PdMgSrGe2 in #119, shear strain of +1.5% between the [100] and [001] directions; GGA-PBEsol; lowest Γ-point phonon frequency excluding acoustic modes (imaginary reported as negative) 87.50 cm-1
L21 GaMnCo2; HSE12 (remark: doubtful); lowest Γ-point phonon frequency excluding acoustic modes (imaginary reported as negative) 174.7 cm-1
BaHOCl in #186, with the lattice vectors of BaHOBr; r²SCAN+D3(BJ); lowest Γ-point phonon frequency excluding acoustic modes (imaginary reported as negative) 26.50 cm-1; average electronic part of the relative permittivity 2.568; long-wavelength index of refraction (isotropic average) 1.603; birefringence Δn (n_e − n_o) -0.027
SnCoMg2 in #194, +2% uniaxial strain parallel to [11-20]; r²SCAN; lowest Γ-point phonon frequency excluding acoustic modes (imaginary reported as negative) 80.45 cm-1
B2NP in #115, pressurized to 4 GPa; DFT-LDA; lowest Γ-point phonon frequency excluding acoustic modes (imaginary reported as negative) 406.0 cm-1
WTiCN in #109; GGA-PBEsol; lowest Γ-point phonon frequency excluding acoustic modes (imaginary reported as negative) 89.45 cm-1
Heusler SnRu2Ti; SevenNet-l3i5 (machine-learned potential); lowest Γ-point phonon frequency excluding acoustic modes (imaginary reported as negative) 110.3 cm-1
CuPd2Sc in #139; PET-OMat-S (machine-learned potential); lowest Γ-point phonon frequency excluding acoustic modes (imaginary reported as negative) 118.7 cm-1